DFT results

At the r2SCAN+U level, Ca7Mn5O22SrTi3 (space group P1) shows a magnetisation of 0.29 T.
According to r²SCAN, MnPdSi (space group Pnma) has a magnetisation of 0.90 T and a spin polarisation at Fermi level of -14 %.